Calculated properties

Crystal	Case	Theory	Remark	Core-level Hf 4f7/2 binding-energy shift (relative to the substrate's own line) [eV]
aminated (001) surface of monoclinic HfO2 with 3.8 bridging NH2 and 3.8 bridging OH groups per nm²	Hf atom (bonded to 4 Cl, and to O and N of the surface) of intact adsorbed HfCl4, adsorbate coverage of 0.95 per nm²	HSE06 ΔSCF on r2SCAN+rVV10 geometries	its lab check passed, but had no case like this; the surface is metastable, as it has a lower form; less sure for a transition metal in a compound	0.84